First-principles data

1. HgZnAsBr [Pna2_1, no. 33], wavelength: 355, thickness: 2000, diameter: 80, bias: 5, gap: HSE06, bands: semilocal: HSE06, with r2SCAN's spin-orbit correction calculated band gap in the photodiode 2.83 eV
2. monoclinic ZrMo2O8 [C2/c, no. 15]: HSE06, with r2SCAN's spin-orbit correction calculated band gap in the photodiode 4.40 eV
3. GeAs2S [Pmn2_1, no. 31], wavelength: 670, thickness: 2500, diameter: 30, bias: 5, gap: HSE06, bands: semilocal: HSE06, with r2SCAN's spin-orbit correction calculated band gap in the photodiode 0.94 eV
4. CaSnN2 [R-3m, no. 166], wavelength: 355, thickness: 2000, diameter: 50, bias: 3, gap: HSE06, bands: semilocal, electron mobility: 240, hole mobility: 68, shift: 0.3: HSE06, with r2SCAN's spin-orbit correction and a shift set by hand (remark: with an input set by hand) calculated band gap in the photodiode 3.15 eV
5. YMo2SbO9 [C2/c, no. 15]: HSE06, with r2SCAN's spin-orbit correction calculated band gap in the photodiode 4.22 eV
6. trigonal HfMo2O8 [P-31c, no. 163]: HSE06, with r2SCAN's spin-orbit correction calculated band gap in the photodiode 4.60 eV